DFT results

an adatom of Re on free-standing monolayer 2H-MoS2 | rev-vdW-DF2 (remark: the same atoms are lower as another defect; not checked against measurements) | neutral formation energy referenced to hcp Re: 5.72 eV